{"compound": "Sr3ZnO", "space_group": "Pm-3m, No. 221", "method": "SCAN", "enthalpy of formation [eV atom⁻¹]": -1.22}
{"compound": "CuGa3Sb2Te2", "space_group": "P-4m2, No. 115", "method": "r2SCAN+SOC", "remark": "doubtful: it includes the strain energy of another functional's geometry", "enthalpy of formation [eV atom⁻¹]": -0.28}
{"compound": "MoGeSi", "space_group": "C2/m, No. 12", "method": "HSE06", "remark": "doubtful: it includes the strain energy of another functional's geometry", "enthalpy of formation [eV atom⁻¹]": -0.34}
{"compound": "Ga3AlSb2As2", "space_group": "Pmm2, No. 25", "method": "HSE06", "remark": "doubtful: it includes the strain energy of another functional's geometry", "enthalpy of formation [eV atom⁻¹]": -0.34}
{"compound": "defect stannite ZnIn2Se4", "space_group": "I-42m", "method": "r2SCAN", "enthalpy of formation [eV atom⁻¹]": -0.76}
{"compound": "Ga2AlNSb2", "space_group": "P3m1, No. 156", "method": "PBEsol", "enthalpy of formation [eV atom⁻¹]": 0.19}
{"compound": "MgCd2Sn", "space_group": "P4/mmm, No. 123", "method": "r2SCAN", "enthalpy of formation [eV atom⁻¹]": -0.01}
{"compound": "BaCaBiF", "space_group": "P4/nmm", "method": "PBEsol", "enthalpy of formation [eV atom⁻¹]": -2.00}
{"compound": "YRh2GeAs", "space_group": "I4mm, No. 107", "method": "r2SCAN", "enthalpy of formation [eV atom⁻¹]": -0.96}
{"compound": "Ta5WLi4", "space_group": "Cmmm", "method": "MACE-MPA-0 (machine-learned potential)", "remark": "doubtful: it relaxed to a cell whose proportions differ from the given one's by over 8%", "enthalpy of formation [eV atom⁻¹]": 0.30}
{"compound": "SrHfF6", "space_group": "R-3m, No. 166", "method": "r2SCAN", "enthalpy of formation [eV atom⁻¹]": -4.10}
{"compound": "HfTiSi", "space_group": "Ima2, No. 46", "method": "r2SCAN+SOC", "enthalpy of formation [eV atom⁻¹]": -0.73}
{"compound": "SrPt3P", "space_group": "P4mm, No. 99", "method": "LDA", "enthalpy of formation [eV atom⁻¹]": -0.87}
{"compound": "InGa2BN4", "space_group": "Pm, No. 6", "method": "MACE-MPA-0 (machine-learned potential)", "enthalpy of formation [eV atom⁻¹]": -0.22}
{"compound": "ordered Mg1.5Zn0.5Au", "space_group": "Cmmm, No. 65", "method": "MS-PBEl", "remark": "doubtful: it includes the strain energy of another functional's geometry", "enthalpy of formation [eV atom⁻¹]": -0.50}
{"compound": "Cu2TaNbO6", "space_group": "C2/m", "method": "HSE06", "enthalpy of formation [eV atom⁻¹]": -2.13}